ordered Zr0.2Ti0.8Co in P4/mmm, tetragonal
functional: r2SCAN meta-GGA
remark: metallic, and in good metals electrons carry most of the heat
Pugh's ratio B/G: 1.92
longitudinal wave speed c_L: 6.14 km/s
transverse speed of sound: 3.41 km/s
mean sound speed: 3.80 km/s
characteristic Debye temperature Θ: 469 K
κ_ph,min: 1.2 W/mK

Nb4AgGaC2 in P-6m2, hexagonal
functional: r2SCAN meta-GGA
remark: metallic, and in good metals electrons carry most of the heat
Pugh's ratio B/G: 2.24
longitudinal wave speed c_L: 5.92 km/s
transverse speed of sound: 3.13 km/s
mean sound speed: 3.50 km/s
characteristic Debye temperature Θ: 424 K
κ_ph,min: 1.1 W/mK

albite NaAlSi3O8
functional: r2SCAN meta-GGA
Pugh's ratio B/G: 1.68
longitudinal wave speed c_L: 6.49 km/s
transverse speed of sound: 3.74 km/s
mean sound speed: 4.15 km/s
characteristic Debye temperature Θ: 529 K
κ_ph,min: 1.4 W/mK
experiment: longitudinal speed of sound = 6.02 km/s (albite), transverse speed of sound = 3.75 km/s (albite)

β-TiBr3
functional: r2SCAN+U+rVV10
Pugh's ratio B/G: 1.61
longitudinal wave speed c_L: 2.55 km/s
transverse speed of sound: 1.48 km/s
mean sound speed: 1.65 km/s
characteristic Debye temperature Θ: 160 K
κ_ph,min: 0.33 W/mK

Sc10Ga3Bi3 in P-62m
functional: r2SCAN meta-GGA
remark: metallic, and in good metals electrons carry most of the heat
Pugh's ratio B/G: 1.43
longitudinal wave speed c_L: 4.96 km/s
transverse speed of sound: 2.98 km/s
mean sound speed: 3.30 km/s
characteristic Debye temperature Θ: 347 K
κ_ph,min: 0.76 W/mK

CaAgF6 in P-1
functional: r2SCAN meta-GGA
Pugh's ratio B/G: 2.22
longitudinal wave speed c_L: 4.23 km/s
transverse speed of sound: 2.25 km/s
mean sound speed: 2.51 km/s
characteristic Debye temperature Θ: 311 K
κ_ph,min: 0.84 W/mK

Zn3Fe2Al4O12 in C2/m
functional: r2SCAN+U
Pugh's ratio B/G: 2.06
longitudinal wave speed c_L: 8.24 km/s
transverse speed of sound: 4.47 km/s
mean sound speed: 4.99 km/s
characteristic Debye temperature Θ: 692 K
κ_ph,min: 2.1 W/mK

AlPO4 in P21, monoclinic
functional: r2SCAN meta-GGA
Pugh's ratio B/G: 0.84
longitudinal wave speed c_L: 4.49 km/s
transverse speed of sound: 3.04 km/s
mean sound speed: 3.32 km/s
characteristic Debye temperature Θ: 398 K
κ_ph,min: 0.95 W/mK
experiment: AlPO4 (α-quartz type, P3121): longitudinal speed of sound = 5.29 km/s (298 K, Hill average from single-crystal constants, ultrasonic pulse), transverse speed of sound = 3.55 km/s (298 K, Hill average from single-crystal constants, ultrasonic pulse), Debye temperature = 492.5 K (298 K, from elastic constants, ultrasonic pulse)